Simulation summary

| formula | space group | functional | result |
|---|---|---|---|
| Li₂ScPuO₆ | R3 | r²SCAN shifted to the HSE06 gap | n_∞ 2.29; ε_∞ 5.23; refractive index at 589 nm 2.43; long-wavelength Δn 0.019; birefringence at a wavelength of 589 nm 0.024; V_d 10 |
| CaLaPd₁₀ | Pmmm | r²SCAN | ε_1 at 633 nm -7.1; imaginary dielectric function ε_2(633 nm) 21 |
| SrCaCr(PO4)2 | P-1 | r²SCAN+U | magnetic moment per atom 0.00 μ_B/atom |
| V₂Pd₃ | I4/mmm | r²SCAN | average net Bader charge per V atom 1.02 e; average net Bader charge per Pd atom -0.68 e |
| V₂Os₃Si₂ | R3m | r²SCAN | mean Bader atomic volume of vanadium 9.2 Å^3; mean Bader atomic volume of osmium 18.9 Å^3; mean Bader atomic volume of silicon 12.0 Å^3 |
| Ba6Mg11F34 | P-1 | HSE | calculated direct gap E_g^dir 9.04 eV; calculated electronic band gap E_g with SOC included 9.04 eV |
| quadruple perovskite CeCu₃Mn₄O₁₂ | - | r²SCAN+U | stiffness matrix element C11 309 GPa; stiffness matrix element C12 165 GPa; stiffness matrix element C44 99.3 GPa |
| ScGa | Pm-3m | r²SCAN | ε_1 at 633 nm -1.3; imaginary dielectric function ε_2(633 nm) 27 |
| BaZn₃(CO₃)₄ | R32 | r²SCAN | average volume per atom 11.0 Å³/atom |
| KCuMnSe₃ | P2₁/m | r²SCAN | Fermi-level density of states 0.39 per eV per atom |
| Ca₃SbP | Pnma | r²SCAN+rVV10 | modulus of rigidity (G) 22.7 GPa; modulus of elasticity in tension 57.9 GPa; transverse contraction ratio 0.27; mass density 2.99 g/cm3; bulk modulus −V(∂P/∂V) 42.7 GPa; universal anisotropy 0.15 |
| Rb₂CeCuF₈ | P-1 | r²SCAN | formation energy -3.15 eV/atom |